When a pair made of tin at a substitutional site and tellurium at a substitutional site in c-Si (global-minimum configuration found for each charge state) is calculated with HSE06, the lowest principal value of the elastic dipole (positive if it expands the crystal) (charge 0) is 8.2 eV, the middle principal value of the elastic dipole (positive if it expands the crystal) (charge 0) is 15.4 eV and the highest principal value of the elastic dipole (positive if it expands the crystal) (charge 0) is 15.4 eV.
When *CH₂C → *CHC + *H on NiAl(100) (Al-terminated) is calculated with rev-vdW-DF2 (remark: this method missed its lab check), the activation barrier from the adsorbed reactant is 0.90 eV.
We ran PBEsol on HSE06 geometries on osmium substituting for zirconium in baddeleyite (ZrO₂) (charge -3, spin 1/2, about C1 symmetry, nucleus: Zr with 7 O at 2.10 to 2.25 Å, 2.9 Å from the atom with the most spin) (remark: hardly checked against measurements for such a metal; this charge is never the stable one; the isotropic part is numerically unsure by about 3 MHz; the isotropic part lacks core polarization) and found that its isotropic ⁹¹Zr hyperfine coupling a is -1.88 MHz.
When Sn on Ge's site next to interstitial H in diamond-cubic Ge (space group Fd-3m) (at the measured lattice, charge 0, spin 1/2, about C3v symmetry, nucleus: Ge with 4 Ge at 2.45 Å, 6.26 Å from the atom with the most spin, mean of 3 alike) is calculated with DD-PBE0 on HSE06 geometries (remark: this charge is never the stable one; sensitive to the k-mesh), the net spin on the atom (in its Voronoi cell) is 0.013 electrons.
When a surface Ga atom (bonded to 3 O, and to N of the adsorbate; 1.1 Å below the adsorbate-free surface's top heavy atom) beside reacted SiH2(NEt2)2 (turned into C8H23N2Si (with H from the slab, on Ga and O)) on a-InGaZnO₄ with OH coverage of 6.9 nm⁻² (coverage = 0.43/nm2) is calculated with r2SCAN+rVV10 (remark: one small patch, and a learned potential made the glass; the surface is metastable, as it has a lower form; other products may be lower), the shortest bond length Ga-O is 1.83 Å, the longest bond length Ga-O is 1.87 Å and the bond length Ga-N (to the adsorbate) is 1.98 Å.
When a kink in the step along [011] on the (100) surface of Co (space group Fm3̄m, No. 225) (calculated on vicinal (11 2̄ 1) with 9.0 Å wide terraces and a kink–kink distance of 7.3 Å, no reconstruction) is calculated with r2SCAN+rVV10 on rescaled PBEsol geometries (remark: this method missed its lab check), the kink formation energy is 242 meV, the mean distance between thermal kinks (estimated at 25 °C for independent kinks) is 1500 nm, the mean distance between thermal kinks (estimated at 200 °C for independent kinks) is 47 nm and the mean distance between thermal kinks (estimated at 400 °C for independent kinks) is 8.2 nm.
When interstitial Cu at the P core of the 30° Shockley partial in GaP (space group F4̄3m, No. 216) (Burgers vector 1/6⟨112⟩, line along ⟨110⟩, glide plane (111), core structure: glide set, with its core atoms paired along the line, one defect per 15.4 Å of line) is calculated with r2SCAN, the distance from Cu to its nearest atom (at the core, charge -1) is 2.19 Å, the Löwdin charge of Cu (at the core, charge -1) is 0.73 e, the distance of its best site from the core's centre (charge -1) is 0.8 Å and the excess Voronoi volume of its best site in the clean core (charge -1) is 2.0 %.
When the ligand transfer F* + SiF2Cl2 → Cl* + SiF3Cl, which hands Cl to a top Hf atom (originally bonded to 5 F and 3 O) on F-terminated m-HfO₂(1̄11) (18.3 F nm⁻²) (surface unit cell of 1.31 nm²) is calculated with HSE06-D3(BJ)//r2SCAN+rVV10 (remark: not checked against measurements; the starting site has a lower form; the surface is metastable, as it has a lower form), the adsorption energy before reaction (negative if bound) is -0.59 eV, the reaction energy (from the separated reactants to the adsorbed products, before desorption) is -0.16 eV and the reaction energy (from the separated reactants to the separated products, in the surface's lowest form found) is -0.20 eV.
When osmium diffusing by the vacancy mechanism in ScAl (space group Pm3̄m, No. 221) (starting from Os_Sc + V_Sc, lowest-energy pair with Os moved to the Al site) is calculated with RPBE on r2SCAN geometries (remark: not checked against measurements; the host rearranges differently round the pair and the lone vacancy), the solute-vacancy binding energy (positive if they attract) is 0.55 eV.
When a pair made of sulfur substituting for nitrogen and a gallium vacancy in wurtzite GaN (space group P6₃mc, No. 186) (charge -1, spin 1/2, about C1 symmetry, nucleus: N with 3 Ga at 1.93 to 1.94 Å, with the most spin) is calculated with HSE06, the isotropic ¹⁴N hyperfine coupling a is 38.3 MHz, the axial ¹⁴N hyperfine coupling b (A∥ = a + 2b) is 39.1 MHz, the quadrupole coupling eQVzz/h of ¹⁴N is 4.19 MHz, the field-gradient asymmetry η is 0.06, the net spin on the atom (in its Voronoi cell) is 0.857 electrons and the net s spin on the atom (in its PAW sphere) is 0.024 electrons.
We ran r2SCAN+rVV10 on the reaction O-AlBr2* + NH3 → O-AlBr(NH2)* + HBr (co-reactant's ligand exchange; following O-H* + AlBr3 → O-AlBr2* + HBr; the grafted Al is bonded to one O and one OH of the surface) on α-cristobalite SiO2(101) with 4.9 single silanols per nm² (1.63 nm² cell) (remark: the saddle covers only part of the step; the saddle may be that of another motion) and found that its change in the cell's outward dipole (at the transition state, from the surface before the step) is 0.09 e Å.
We ran PW6B95-D3(BJ)//ωB97X-D3(BJ) on the gas-phase formation of Ru(NH₂)₂F₃ and HF from Ru(NH₂)F₄ and NH₃ by protonolysis (remark: the same calculation in ωB97M-V missed its lab check on activation energies) and found that its activation enthalpy at 298 K (from separated reactants, doublet path) is -34.9 kJ/mol.
When the reaction Pt(CH3)3(Cp)* + O* → Pt(cyclo[CCHCHCHCH])(CH3)3* + OH* on Pt(111) is calculated with RPBE//rev-vdW-DF2 (remark: this method puts whole depositions too far uphill; an adsorbate's ring lies on the surface, and has nearly left its metal; a pose with a barely broken bond is lower), the reaction energy (each species adsorbed separately) is -0.77 eV.
We ran PBEsol on r2SCAN geometries on substitutional Na on the Ru site in amorphous Ru₈₀P₂₀ (site average) (remark: the same calculation in r2SCAN missed its lab check; a learned potential made the glass; only 1 site gave a value; sites were chosen for an easy hop of the host's atom) and found that its activation energy of the vacancy hop relative to Ru's own (barrier difference less binding) is -2.04 eV.
When AlH2(N(CH3)2) adsorbed on Al-terminated D023-ZrAl3(110) is calculated with detailed balance with unit sticking on rev-vdW-DF2 (remark: this method missed its lab check on binding energies), the log10 of the desorption rate constant in s⁻¹ (200 °C) is -8.1, the log10 of the desorption rate constant in s⁻¹ (300 °C) is -3.5 and the log10 of the desorption rate constant in s⁻¹ (400 °C) is -0.4.
We ran RPBE//rev-vdW-DF2 on cyclo[CCCH2CHCHCHCHCH2] adsorbed on Al/Cu-terminated θ-CuAl2(101) (remark: the same calculation in rev-vdW-DF2 missed its lab check) and found that its formation energy (against CH4(g) and H2(g)) is 11.69 eV.
We ran optB86b-vdW on r2SCAN geometries on iron substituting for nickel in Ni₃Si (space group Pm3̄m, No. 221) (rich limits from the elemental reference phases or the onset of spontaneous vacancy formation, neglecting secondary compound phases) (remark: not checked against measurements) and found that its solution energy (Ni-rich, Fe from bulk Fe) is 0.58 eV and its solution energy (Si-rich, Fe from bulk Fe) is -0.02 eV.
When a pair made of nitrogen substituting for oxygen and strontium substituting for hafnium in ordered Hf₀.₅Zr₀.₅O₂ (space group Pc, No. 7) (ordered alloy, lowest-energy configuration for each charge state) is calculated with HSE06 (remark: the supercell may bias an open shell's anisotropy; not checked against measurements), the transition level above the valence band top at a hydrostatic volume change of -1.5% (+2/+1) is 1.530 eV, the transition level above the valence band top at a hydrostatic volume change of +1.5% (+2/+1) is 1.672 eV, the transition level above the valence band top at -2% biaxial strain in the (001) plane (+2/+1) is 1.407 eV, the transition level above the valence band top at +2% biaxial strain in the (001) plane (+2/+1) is 1.807 eV, the transition level above the valence band top at -1% strain under uniaxial stress along [100] (+2/+1) is 1.513 eV and the transition level above the valence band top at +1% strain under uniaxial stress along [100] (+2/+1) is 1.671 eV.
We ran rev-vdW-DF2 on the band of the O-H stretch of weakly hydrogen-bonded OH bonded to Si (2 modes per cell) at the reacting site after the step O-H* + SiMe3(NMe2) → O-SiMe3* + HNMe2 on Si₀.₅Ge₀.₅(100) dimer row with OH on Si and H on Ge in every dimer, alternating side to side (1.2 nm² supercell) (remark: one random arrangement of the alloy; the product may have lower forms) and found that its mean length of the stretching bonds is 0.974 Å.
We ran r2SCAN+rVV10 on r2SCAN geometries on one impact of a neutral 15 eV Ar atom on Mo(110) with 0.5 ML O in threefold hollows, (2×1) (normal incidence, aimed 0.1 Å from the highest Mo atom, on a line passing 1.77 Å from O 1.1 Å above the top and 1.78 Å from O 1.1 Å above the top, slab at 0 K, at the moment of greatest force on the projectile) (remark: not checked against measurements; one trajectory, not a mean) and found that its potential energy (relative to the slab at rest and the projectile far away) is 10.25 eV.
We ran ωB97M-V//ωB97X-D3(BJ) on gas-phase Sc(N(CH₃)₂)3 + NH₂ -> Sc(CH₃NCH₂)(N(CH₃)₂)2 + NH₃ (remark: this method missed its lab check on activation energies; the saddle lies below the separated products) and found that its activation enthalpy at 298 K (from separated reactants, doublet path) is -123.8 kJ/mol.
When potassium substituting for gallium in monoclinic Ga₂O₃ (charge -1, spin 1/2, on the Ga site with 6 O at a mean 2.00 Å, about C1 symmetry, nucleus: Ga with 6 O at 1.95 to 2.08 Å, 2.08 Å from the atom with the most spin) is calculated with HSE06 (remark: this charge is never the stable one; the isotropic part lacks core polarization), the isotropic ⁶⁹Ga hyperfine coupling a is -33.1 MHz and the axial ⁶⁹Ga hyperfine coupling b (A∥ = a + 2b) is -0.38 MHz.
When the gas-phase protolysis Ir(MeCp)(chd) + HBr → Ir(chd)Br + MeCpH (MeCpH: 1-methylcyclopentadiene, chd: 1,3-cyclohexadiene) is calculated with PW6B95-D3(BJ)//ωB97X-D3(BJ) (remark: the same calculation in ωB97M-V missed its lab check on activation energies), the activation enthalpy at 298 K (from separated reactants, singlet path) is 86.2 kJ/mol.
We ran LAK on r2SCAN geometries on an O atom (bonded to 1 In and 2 Ga; 1.94 Å from the defect) at interstitial H (charge -1; as a hydroxyl; nearest metals Ga at 2.3 Å, In at 2.5 Å, In at 2.5 Å, In at 2.8 Å and Ga at 3.1 Å) in amorphous In-Ga oxide (In:Ga = 1:2) (remark: such values missed their lab check; a learned potential made the glass; metals trap two of the electrons, and in HSE06 such forms are almost never as stable as charge +1; includes a lasting rearrangement of the glass) and found that its quadrupole coupling C_Q of ¹⁷O is 4.04 MHz.
We ran optB88-vdW on rev-vdW-DF2 geometries on an ordered monolayer of the phosphonic acid C4H11O3P (R-PO(OH)2 → RPO3H* + H*, R = butyl, H* on a surface anion) on bare rutile TiO₂(110) (5.23 molecules/nm², 2 per cell) (remark: not checked against measurements; sensitive to the slab's thickness; not every molecule is bonded to the surface; protons moved, so the layer isn't quite the equation's product) and found that its reaction energy per molecule (from the uncoated surface and the gas, negative if favourable) is -2.42 eV.
When a Ga atom (bonded to 4 O; 3.66 Å from the defect) at an O vacancy with one H 2.1 Å away (charge -1; as H on metal; the missing O was bonded to 2 In and 1 Ga; the metals nearest to the vacant site are Ga at 1.6 Å, In at 2.0 Å, In at 2.2 Å, In at 3.7 Å and Ga at 3.7 Å) in amorphous In-Ga oxide (In:Ga = 1:1) is calculated with r2SCAN (remark: not checked against measurements; a learned potential made the glass; it may ionize in a larger cell; metals trap two of the electrons, and in HSE06 such forms are almost never as stable as charge +1; without the cell's charged background, about 0.2 eV higher per unit of positive charge; with the core hole its sign may differ), the initial-state Ga 1s binding-energy shift (relative to its element's mean in the defect-free film) is -0.10 eV and the initial-state Ga 1s binding-energy shift (relative to the same atom without the defect) is -0.02 eV.
When Ge on Al's site next to Ge on Al's site in wurtzite AlN (space group P63mc) (charge 0, atom: N with 1 Ge at 1.81 Å and 3 Al at 1.85 to 2.00 Å, 1.8 Å from the defect) is calculated with r2SCAN, the Bader charge of N (ground state) is -2.11 e and the change in the Bader charge of N (from the perfect crystal) is 0.30 e.
We ran all-electron r2SCAN ΔSCF on r2SCAN+rVV10 geometries on a C atom (bonded to 3 H and N; the higher in binding energy of 2 such) of gaseous N,N'-dimethylacetamidine (HMe-amd) (isolated molecule) and found that its core-level C 1s binding-energy shift (relative to C bonded to 4 H in gaseous CH4) is 0.58 eV.
When the reaction SiH2Cl2* → SiH2Cl* + Cl* on Si-terminated MnP-type RhSi(011) (axes b < a < c) precovered with 4.4 CH2CHCH2 per nm² (1.58 nm² cell) is calculated with harmonic transition-state theory on rev-vdW-DF2 (remark: this method missed its lab check on clean surfaces' barriers; the layer rearranges into a higher form than its reference, and a lower one may exist; the barrier may be too high, as the path starts above the reactants' lowest state), the log10 of the backward rate constant in s⁻¹ (300 °C, per site at unit coverages) is -8.6.
When a surface Zn atom (bonded to 3 O, and to S of the adsorbate; 0.2 Å above the adsorbate-free surface's top heavy atom) beside reacted EtSH (split into C2H5S (on Zn) and H (on O)) on adsorbate-free wurtzite-type ZnO(101̄0) (coverage = 0.75/nm2) is calculated with r2SCAN on r2SCAN+rVV10 geometries (remark: other products may be lower), the Bader charge of Zn (ground state) is 1.16 e and the Bader charge of Zn (with the core hole, counting its charge) is 1.71 e.
When an O vacancy with added H near the interface of amorphous Al2O3 on amorphous SiO2 (5.2 Å into the amorphous Al2O3 from interface 1) is calculated with r2SCAN (remark: one site in one model; includes a wider rearrangement of the stack; a lower structure may be missing; the passivant doesn't stay bonded at the defect; its depth differs with its charge; not checked against measurements), the passivation reaction energy (negative if exothermic) exchanging atoms with H2 molecules (Fermi level at mid-gap of amorphous Al2O3) is -0.59 eV.
We ran r2SCAN on a Zn atom (bonded to 4 O at 1.92 to 2.04 Å) in amorphous In-Ga-Zn oxide (In:Ga:Zn = 2:1:2) (defect-free, quenched sample 5) (remark: such values missed their lab check; a learned potential made the glass) and found that its quadrupole coupling C_Q of ⁶⁷Zn is 20.5 MHz and its field-gradient asymmetry η is 0.71.